barium nickel silicide (BaNiSi), (001) slab, about 8 Å thick, orientation given in the ordered crystal's axes, with lead in place of the outermost silicon / BEEF-vdW / WF: 4.28 eV
tin zinc sulfide (SnZnS2), 2D slab / r2SCAN (remark: doubtful) / electron affinity: 4.04 eV
MgCdZr6 (Cmmm) / SevenNet-0 (machine-learned potential) / S-wave velocity of the polycrystalline material: 1.193 km s⁻¹ / Debye temperature derived from elastic moduli: 143.4 K
intermetallic LaZrPd2, (110) slab, about 7 Å thick, orientation given in the ordered crystal's axes, with scandium in place of the outermost lanthanum / r2SCAN (remark: doubtful) / density of states within about 0.2 eV of the Fermi energy: 0.808 states/eV per atom